Q: What does r2SCAN+rVV10 give for a-SnZnOx (Sn:Zn = 57:43) (remark: a learned potential made the glass; this method failed its lab check; its conductivities tend to be low)?
A: The thermal conductivity (Allen-Feldman, 100 K) is 0.460 W/(m K), the thermal conductivity (Allen-Feldman, 150 K) is 0.609 W/(m K), the thermal conductivity (Allen-Feldman, 200 K) is 0.711 W/(m K), the thermal conductivity (Allen-Feldman, 250 K) is 0.781 W/(m K), the thermal conductivity (Allen-Feldman, 400 K) is 0.891 W/(m K) and the thermal conductivity (Allen-Feldman, 500 K) is 0.924 W/(m K).